ThVN3 (Pm-3m) was studied in r2SCAN, where its formation enthalpy equals -1.39 eV/atom.
monoclinic Cr₂H(NH₂)₅ (Pm, no. 6) was studied in r2SCAN+rVV10, where its formation enthalpy equals -0.42 eV/atom.
paraelectric SbSI (Pnma) was studied in r2SCAN+D4, where its formation enthalpy equals -0.37 eV/atom. Experimentally, SbSI (phase not stated) has a formation enthalpy of -25.4 kcal/mol (vapour pressure measurement).
Within r2SCAN+D4, triclinic SbOSeCl₇ (P1, no. 1) is found to have a formation enthalpy of -0.79 eV/atom.
orthorhombic Mn₂F₅ (Cmcm, no. 63) was studied in r2SCAN+U, where its formation enthalpy equals -2.85 eV/atom.
Within r2SCAN, Tb3NiAl5 (P-62m) is found to have a formation enthalpy of -0.53 eV/atom.
monoclinic Mo₄Ni₅Si₃ (P2/m, no. 10) was studied in r2SCAN, where its formation enthalpy equals -0.43 eV/atom.
Within r2SCAN, orthorhombic Rb₅Au₄S₈Cl (Pmmm, no. 47) is found to have a formation enthalpy of -0.83 eV/atom.
Within r2SCAN, tetragonal TlDyF₄ (P4/mmm, no. 123) is found to have a formation enthalpy of -3.61 eV/atom.
Within r2SCAN+U, monoclinic LiCa₄MnRu₂O₁₂ (P2₁/c, no. 14) is found to have a formation enthalpy of -2.31 eV/atom.
tetragonal Ti₂TcGa (P4/mmm, no. 123) was studied in r2SCAN, where its formation enthalpy equals -0.62 eV/atom.
Within r2SCANh, Li3TlO2 (R-3m) is found to have a formation enthalpy of -1.64 eV/atom.
Within r2SCAN, MgSiF6 (P42nm) is found to have a formation enthalpy of -3.57 eV/atom.
Within r2SCAN, AgOsO3 (R-3c) is found to have a formation enthalpy of -0.75 eV/atom.
DyTaO4 (C2/c) was studied in HSE06, where its formation enthalpy equals -3.40 eV/atom.
monoclinic Ca₂Fe₇O₁₂ (C2/m, no. 12) was studied in r2SCAN+U, where its formation enthalpy equals -1.93 eV/atom.
rhombohedral NaScTe₂ (R3̄m, no. 166) was studied in PBE, where its formation enthalpy equals -1.20 eV/atom.
Within r2SCAN, orthorhombic Na₅InO₄ (Pmmn, no. 59) is found to have a formation enthalpy of -1.56 eV/atom.
trigonal LiMnRuBr₆ (P312, no. 149) was studied in r2SCAN+U+rVV10, where its formation enthalpy equals -0.98 eV/atom.
Within r2SCAN+rVV10, tetragonal Ta₁₁W₃Pt₂Se₂ (P4mm, no. 99) is found to have a formation enthalpy of -0.36 eV/atom.
orthorhombic LaYO₂I₂ (Pmma, no. 51) was studied in HSE06+D3, where its formation enthalpy equals -2.99 eV/atom.
Within PBE, orthorhombic AgCuF₇ (Imma, no. 74) is found to have a formation enthalpy of -1.02 eV/atom.
orthorhombic NdNiO₃ (Pnma, no. 62) was studied in PBE, where its formation enthalpy equals -2.09 eV/atom.
Within r2SCAN+rVV10, monoclinic Ba(OH)₂·H₂O (Cm, no. 8) is found to have a formation enthalpy of -1.61 eV/atom. When Ba(OH)2(H2O) (phase not stated) is measured, the formation enthalpy is -1.621 eV/atom (298 K).